{"formula": "BaLa2ZnO5", "sg": "I4/mcm", "xc": "r²SCAN with independent particles and HSE06's gap, at 589 nm", "birefringence at 589 nm, if that lies below the direct gap": 0.019, "refractive index at 589 nm, if that lies below the direct gap": 2.07}
{"formula": "Sc4O5", "sg": "I4/m", "xc": "r²SCAN, harmonic", "top of the phonon spectrum by r2SCAN [cm⁻¹]": 491, "lowest phonon among the waves that double the cell (negative if imaginary) by r2SCAN [cm⁻¹]": 131, "ratio of the lowest phonon gap's upper edge to its lower (1 if there is no gap) by r2SCAN": 1.08, "harmonic heat capacity per volume at 298 K by r2SCAN [MJ/(m³·K)]": 2.813}
{"formula": "Bi3GaS6", "sg": "Cmc2_1", "xc": "strained cells' stresses (r²SCAN)", "longitudinal modulus, as AMSET was given it [GPa]": 73}
{"formula": "L12 ScGa3(111)", "sg": "Pm-3m", "xc": "r²SCAN", "work function [eV]": 4.27}
{"formula": "VMo2O6", "sg": "P42/mnm", "xc": "r²SCAN", "bulk modulus [GPa]": 265}
{"formula": "ThCuPO", "sg": "P4/nmm", "xc": "r²SCAN+rVV10", "magnetic moment [μB per atom]": 0.00}
{"formula": "LiMgAlMo3O12", "sg": "P-1", "xc": "r²SCAN", "theoretical Kane energy of the transition across the least direct gap [eV]": 0.00}
{"formula": "Co3Al3Si4", "sg": "Im-3m", "xc": "r²SCAN", "formation energy [eV per atom]": -0.35}
{"formula": "mullite-type Al5O6(BO3)", "xc": "B3LYP", "theoretical band gap [eV]": 7.05}
{"formula": "LiScO2", "sg": "I41/amd", "xc": "PBEsol, with HSE06's band energies", "weighted electron mobility, the mobility times the density-of-states mass to the power 3/2 [cm²/(V s)]": 49, "electron mobility along c, where the crystal is tetragonal, trigonal or hexagonal [cm²/(V s)]": 24, "valley factor of the electrons": 1.2}
{"formula": "terbium gallium borate", "sg": "R32", "xc": "HSE06", "remark": "4f levels left out", "theoretical least direct gap [eV]": 7.02, "theoretical band gap with spin-orbit coupling [eV]": 6.74}
{"formula": "defect chalcopyrite ZnGa2Te4", "sg": "I-4", "xc": "r²SCAN", "formation energy [eV per atom]": -0.47}
{"formula": "ZnBe2Te3", "sg": "Cc", "case": "temperature: 300, mass of: Zn, mass: 47.4", "xc": "Boltzmann equation in r²SCAN, with Zn's mass set to 47.4", "share of the lattice thermal conductivity that is tunnelling between modes at 300 K by the Boltzmann equation in r2SCAN, with one element's mass changed [%]": 0.52, "share of the heat-carrying phonons' scattering that is by four-phonon collisions at 300 K by the Boltzmann equation in r2SCAN, with one element's mass changed [%]": 8.0, "free path beyond which half of the heat is carried at 300 K by the Boltzmann equation in r2SCAN, with one element's mass changed [nm]": 222.7, "lattice thermal conductivity along a at 300 K by the Boltzmann equation in r2SCAN, with one element's mass changed [W/(m K)]": 22.85, "lattice thermal conductivity along b at 300 K by the Boltzmann equation in r2SCAN, with one element's mass changed [W/(m K)]": 20.35, "lattice thermal conductivity along c at 300 K by the Boltzmann equation in r2SCAN, with one element's mass changed [W/(m K)]": 22.47}
{"formula": "Li2HfN2", "sg": "P-3m1", "xc": "r²SCAN", "shear modulus [GPa]": 128, "Young's modulus [GPa]": 298}
{"formula": "SnS2", "sg": "Fdd2", "xc": "AMSET (on r²SCAN's bands)", "mobility of electrons in the photodiode [cm²/(V s)]": 43.4, "mobility of holes in the photodiode [cm²/(V s)]": 0.5}
{"formula": "ThMg", "sg": "Pm-3m", "case": "(100) surface", "xc": "r²SCAN", "surface energy [J/m²]": 1.17}